Simulation summary

Task: estimate the r2SCAN meta-GGA result for AuScO₂ [R-3m].
Answer: mean electron effective mass 0.63 electron masses

Q: What does MN15-L give for CsPbIrH6 [P3m1]?
A: The mean electron effective mass is 0.96 electron masses.

Q: What does r2SCAN meta-GGA give for BeHgMg₂Se₄ [R3m]?
A: The mean electron effective mass is 0.16 electron masses.

Task: estimate the r2SCAN meta-GGA result for Al₂CTe [I-42d].
Answer: mean electron effective mass 0.29 electron masses

Task: estimate the r2SCAN meta-GGA result for InGa₂Al₃Sb₆ [P3m1].
Answer: mean electron effective mass 0.06 electron masses

Task: estimate the HISS result for LaScSe₂O₂ [Aea2].
Answer: mean electron effective mass 0.43 electron masses

Q: What does DFT (PBEsol) give for half-Heusler TaIrGe?
A: The mean electron effective mass is 0.26 electron masses.

Task: estimate the HSE12s result for Al4C2SSe [I-4].
Answer: mean electron effective mass 0.31 electron masses

Q: What does r2SCAN meta-GGA give for KIrSe₂ [P-3m1]?
A: The mean electron effective mass is 0.38 electron masses.

Q: What does mTASK give for CdBe₃Se₃Te [R3m]?
A: The mean electron effective mass is 0.28 electron masses.

Q: What does r2SCAN meta-GGA give for Zr₃Se₃S₂Te [P1] (remark: doubtful)?
A: The mean electron effective mass is 0.53 electron masses.

Task: estimate the DFT (PBEsol) result for In₂Al₃As₃P₂ [Imm2].
Answer: mean electron effective mass 0.12 electron masses

Task: estimate the TASK result for Al3P2As [P-4m2].
Answer: mean electron effective mass 0.33 electron masses

Task: estimate the DFT-LDA result for Ag₂ZnSiS₂TeSe [P1].
Answer: mean electron effective mass 0.11 electron masses

Task: estimate the DFT (PBEsol) result for Y₃SeS₂F₃ [R32].
Answer: mean electron effective mass 0.31 electron masses

Task: estimate the r2SCAN meta-GGA result for Cs2KTl3I6 [Cm].
Answer: mean electron effective mass 0.40 electron masses

Task: estimate the r2SCAN meta-GGA result for Cd₂Si₂PSb₃ [C2].
Answer: mean electron effective mass 0.09 electron masses

Task: estimate the HSE06+D3(BJ) result for Sb₂Sc₂SeS₃Te₂ [Cm].
Answer: mean electron effective mass 0.67 electron masses

Task: estimate the DFT-LDA result for Ag₂MgSnS₃Se [Cm] (remark: doubtful: the gap is so narrow that the bands may be inverted).
Answer: mean electron effective mass 0.07 electron masses

Q: What does PBEsol+D3 give for CaZnOSe [P6₃mc]?
A: The mean electron effective mass is 0.20 electron masses.

Q: What does r2SCAN meta-GGA give for Cd₇HgSe₈ [P3m1]?
A: The mean electron effective mass is 0.08 electron masses.

Task: estimate the HISS+SOC result for Sr4SeS3 [Cmmm] (remark: doubtful).
Answer: mean electron effective mass 0.39 electron masses

Q: What does DFT (PBEsol) give for Ba₂MgSeO₆ [Fm-3m]?
A: The mean electron effective mass is 0.29 electron masses.

Q: What does r²SCAN+D4 give for LuInO₂F₂ [Pc]?
A: The mean electron effective mass is 0.38 electron masses.